Calculated properties

* YCoC in P42/mmc: r2SCAN plasmonic quality −ε1/ε2 at 450 nm 0.00, reflectance at 450 nm 45 %, contrast of the reflectance between polarisations at 450 nm 5 points